Calculated properties

compound  space group  system  functional  result
PdPt3S4  P42/m  phosphorus incorporated on the sulfur sublattice, site fraction 1/16  DFT-r2SCAN  energy of substitution 0.59 eV
half-Heusler MgPdSb  -  -  SevenNet-l3i5 (machine-learned potential)  V/N 21.4 A^3/atom
Rb2NiBr4Cl2  I4/mmm  (101) surface, 5.8 Å film  DFT-r2SCAN  electron affinity χ 5.66 eV
(11-20)-oriented BaPdO3 surface  P63mc  8.5 Å thick  SevenNet-0 (machine-learned potential)  surface energy per unit area 0.65 J m-2
Mg2Rh5GaB2  P4/mbm  carbon incorporated on the boron sublattice, site fraction 1/8  DFT-r2SCAN  energy of substitution 1.87 eV
Ba6RhPd2Au  R3  neutral palladium vacancy (next to 6 Ba and 1 Rh), 30-site supercell  DFT-r2SCAN  D(E) averaged from about 0.4 eV below to about 0.4 eV above E_F 0.622 states/eV per atom
Mo3PbO8  Immm  -  DFT-PBEsol  magnetic moment per atom 0.17 μ_B/atom
(100)-oriented SrPd2Si2 surface  I4/mmm  6.4 Å thick  AM05  work function 3.19 eV